Task: estimate the PBEsol result for ZnSnP₂ (P4̄m2) (-1% (001) biaxial strain).
Answer: ΔE vs. the undeformed cell 1.660 meV per atom and average in-plane stress (tensile positive) -1.139 GPa

Q: What does r2SCAN give for Ti₂Ni₂Ga (Cmmm)?
A: The lattice constant a is 3.836 Å, the b-axis length is 12.40 Å, the lattice parameter c is 2.912 Å, the ρ is 6.782 g/cm^3 and the average nearest-neighbor distance ⟨dNN⟩ is 2.441 Å.

Q: What does optB88-vdW give for NiRhAl₂ (P3m1)?
A: The formation energy from the elements is -0.29 eV atom⁻¹.

Q: What does optB86b-vdW give for MgY₃N (Pm3̄m) (remark: without LO-TO splitting)?
A: The highest optical phonon frequency at Γ is 346 cm⁻¹.